When 2H-tungsten(IV) telluride (space group No. 194) (biaxially strained by +1.5% in the (0001) plane) is calculated with GGA-PBE, the calculated band gap is 0.79 eV. As measured, WTe2 (1T', 6-layer polytype) has a band gap of 0.06 eV (quantum spin Hall monolayer on bilayer graphene/6H-SiC, scanning tunneling spectroscopy). We ran HSE06@PBE on a freestanding sheet of zirconium nitride bromide and found that its calculated band gap is 2.85 eV. We ran WC on WMo7N8 (space group No. 156) and found that its calculated band gap is 0.00 eV. When tetragonal TBCCO-2201 ((100) biaxial strain, ε∥ = +2.25%, ε⊥ = 0) is calculated with GGA-PBE, the calculated band gap is 0.00 eV. We ran LDA on V2MnRu (space group No. 123) (using the V2MnCo cell parameters) and found that its calculated band gap is 0.00 eV. When cubic double perovskite Cs2NaBiI6 (biaxially strained by +1.5% in the (111) plane) is calculated with revPBE+D3(BJ), the calculated band gap is 1.96 eV. We ran GGA-PBE on RhCo6Ni5 (space group No. 156) (+1.6% strain along the [0001] axis, no transverse cell relaxation) and found that its calculated band gap is 0.00 eV. When Nb2AsP (space group No. 44) (biaxially strained by +2% in the (100) plane) is calculated with PBE+SOC, the calculated band gap is 0.00 eV. When lanthanum copper oxysulfide (space group No. 129) (biaxially strained by -2% in the (001) plane) is calculated with HSE, the calculated band gap is 2.87 eV. In the lab, unstrained LaCuOS (ZrCuSiAs type, P4/nmm) shows a band gap of 3.1 eV. When tungstia (space group No. 129) is calculated with GW (G₀W₀@PBE), the calculated band gap is 1.08 eV. Experimentally, WO3 (phase not stated) has a band gap of 2.8 eV (orthorhombic). We ran r²SCAN on HfTi2VO8 (space group No. 47) (+3.6% shear deformation between [010] and [001]) (remark: doubtful: so small a gap may close between the k-points) and found that its calculated band gap is 0.07 eV. We ran LDA on RbMg4ScAs4 (space group No. 10) (biaxially strained by +3% in the (001) plane) and found that its calculated band gap is 0.40 eV. When trisodium arsenide (space group No. 194) is calculated with HSE, the calculated band gap is 0.67 eV. We ran PBE+D3(BJ) on NbPtSe4 (space group No. 10) (external pressure of 8 GPa) and found that its calculated band gap is 0.00 eV. When SnHf3O8 (space group C2/m) is calculated with HSE06@PBE, the calculated band gap is 4.36 eV. When Ba4FeNiO8 (space group Pc) is calculated with GGA-PBEsol, the calculated band gap is 0.00 eV. When TiSn3Se8 (space group No. 12) (biaxially strained by +2% in the (100) plane) is calculated with PBE+D3(BJ), the calculated band gap is 0.00 eV. We ran PBE+D3 on MgZnTe2 (space group No. 156) ((0001) biaxial strain, ε∥ = +2.4%, ε⊥ = 0) and found that its calculated band gap is 1.26 eV. When VAsBr (space group No. 156) is calculated with r2SCAN+rVV10, the calculated band gap is 0.00 eV. When rutile VO2 (space group P42/mnm) is calculated with PBEsol+U, the calculated band gap is 0.00 eV. Experimentally, VO2 (monoclinic) has a band gap of 0.6 eV (semiconducting phase, approximate value). We ran B3LYP on Ba3HfTi2O9 (space group Cmm2) and found that its calculated band gap is 4.06 eV. We ran GGA-PBE on Cd4SeTe3 (space group No. 8) ((100) biaxial strain, ε∥ = +2.4%, ε⊥ = 0) and found that its calculated band gap is 0.37 eV. When OsRh3B8 (space group No. 38) (biaxially strained by -2.4% in the (001) plane) is calculated with r²SCAN, the calculated band gap is 0.00 eV. We ran GGA-PBE on CoNiAl2 (space group No. 65) and found that its calculated band gap is 0.00 eV.